- Zr2Sn3Se10 (C2/m, No. 12), neutral hydrogen interstitial (H(i)), 30-atom cell, from the pure elements: MACE-MPA-0+D3(BJ) (machine-learned potential) E_f 0.11 eV
- NbCl2BrI (Immm, No. 71), substitutional fluorine on the chlorine site (F(Cl)), 1 in 12: r²SCAN+D3(BJ) unit-cell edge length a 7.352 Å, b lattice parameter 8.105 Å, unit-cell parameter c 9.639 Å, mean dopant–nearest-neighbour distance 1.871 Å, volume change per atom -0.455 %
- Hf3Zr2TiN6 (P-3m1, No. 164), substitutional boron on the nitrogen site (B(N)) (site 3 of 3), 1 in 24: r²SCAN (remark: doubtful) substitution energy E_sub 2.15 eV
- IrPtGe2(001) slab (P21/m, No. 11), 12.4 Å film: BEEF-vdW vacuum work function 4.67 eV
- Sc8S (P-62m, No. 189): BEEF-vdW near-Fermi-level density of states (DOS, window half-width ≈ 0.4 eV) 1.214 states/eV per atom
- BaPbAl4S8 (P422, No. 89): GGA-PBEsol volume per atom 23.5 Å^3/atom
- In2CuMnS4 (I-42m, No. 121): HSE12s near-Fermi-level density of states (DOS, window half-width ≈ 0.4 eV) 0.272 states/eV per atom, electron spin polarization in an energy window around EF -14.03 %, maximum local spin moment 4.575 Bohr magnetons
- CoNi5(100) slab (Cmmm, No. 65), 10.4 Å film: GGA-PBEsol vacuum work function 5.02 eV
- antiferroelectric potassium cyanide, substitutional oxygen on the nitrogen site (O(N)), 1 in 8: HSE06 unit-cell edge length a 4.217 Å, b lattice parameter 6.160 Å, unit-cell parameter c 5.307 Å, mean dopant–nearest-neighbour distance 1.207 Å, volume change per atom -0.685 %
- SmPdZn (P-62m, No. 189): SevenNet-l3i5 (machine-learned potential) (remark: doubtful: it relaxed to a cell whose proportions differ from the given one's by over 8%) volume per atom 20.8 Å^3/atom
- Y6In2N (Fm-3m, No. 225), substitutional germanium on the indium site (Ge(In)), 1 in 8: r²SCAN (remark: doubtful) substitution energy E_sub 0.24 eV
- Nb6CN2 (P-31m), (10-10) surface, 13.8 Å film: r²SCAN+SOC near-Fermi-level density of states (DOS, window half-width ≈ 0.2 eV) 0.570 states/eV per atom